DFT results

With PBEsol, we obtain for Sr2PdZnO4 (P4/mmm) a density ρ of 5.005 g/cm³, a mean nearest-neighbour distance of 2.046 Å, a lattice parameter a of 3.886 Å, a cell parameter along the c axis of 9.029 Å and an average distance from the Zn site to its 2 nearest neighbors of 1.765 Å.
With PBE, we obtain for HfTiO4 (P21) (+0.5% uniaxial strain along [100]) a ΔE vs. the undeformed cell of 0.153 meV/atom and a σ (uniaxial, tension positive) of 1.159 GPa.
Calculations on In₃GaAlSb₅ (#1) (ordered, space group Cm, 42% unlike pairs) with PET-OMat-S (machine-learned potential) yield an energy relative to the Cm ordering with 37% unlike pairs of -1.236 meV/atom.
With PBE, we obtain for WC-type tungsten mononitride a θD^el of 495.6 K.